DFT results

Compound, System, Functional, Remark, log₁₀ of the desorption rate coefficient in s⁻¹ at 200 °C, log₁₀ of the desorption rate coefficient in s⁻¹ at 300 °C, log₁₀ of the desorption rate coefficient in s⁻¹ at 400 °C
C₂H₆ adsorbate on γ-phase TiAl(110) with Al termination, -, detailed balance with unit sticking on r2SCAN+rVV10//rev-vdW-DF2, the same calculation in rev-vdW-DF2 missed its lab check on binding energies; the slab's lower magnetic state isn't used, 12.2, 12.4, 12.4
CO₂ on β-Mo₂N(001) with both Mo and N atoms in the terminating layer, -, detailed balance with unit sticking on RPBE//rev-vdW-DF2, the same calculation in rev-vdW-DF2 missed its lab check on binding energies, 6.6, 8.3, 9.5
CF₃CHO/Rh(111) adsorption system, -, detailed balance with unit sticking on r2SCAN+rVV10//rev-vdW-DF2, the same calculation in rev-vdW-DF2 missed its lab check on binding energies; the slab's lower magnetic state isn't used, 1.5, 4.4, 6.4
Ru(PhEt)(chd) adsorbed on Ru(0001), "PhEt: ethylbenzene, chd: 1,3-cyclohexadiene", detailed balance with unit sticking on rev-vdW-DF2, this method missed its lab check on binding energies, -2.7, 0.9, 3.4